Q: What does r2SCAN+rVV10 give for the etch step (*C)2CF2 + H(g) → (*C)CHF2 + *C• (H• breaking the C-C back bond; once the site has reacted with 1 F2) on dimerized diamond(100)-(2×1) surface with a full monolayer of F, one per dimer atom (cell area 1.01 nm²)?
A: The zero-point correction to the activation barrier (from the adsorbed state) is 0.06 eV, the zero-point correction to the transition-state energy (relative to the separated reactants) is 0.08 eV, the zero-point correction to the adsorption energy before reaction is 0.03 eV and the zero-point correction to the reaction energy (from the separated reactants to the product) is 0.30 eV.

Task: estimate the r2SCAN+rVV10 result for the reaction N-SiH2(NHtBu)* + H → N-SiH2* + tBuNH2 (ligand's removal by a hydrogen atom; following N-H* + SiH2(NHtBu)2 → N-SiH2(NHtBu)* + tBuNH2; the grafted Si is bonded to one NH of the surface) on β-Si3N4(0001) with 6.0 NH2 and 6.0 NH per nm² (1.50 nm² cell) (remark: the saddle covers only part of the step).
Answer: zero-point correction to the activation barrier (from the adsorbed state) 0.04 eV and zero-point correction to the transition-state energy (relative to the separated reactants) 0.10 eV